formula & symmetry & functional & ΔE$_f$ [eV atom⁻¹] \\
\hline
monoclinic K$_2$CeU$_2$S$_6$ & C2/m & r2SCAN+rVV10 & -1.91 \\
trigonal Mn$_2$Rh$_3$Sb & P$\bar{3}$m1 & DFT-r2SCAN & -0.53 \\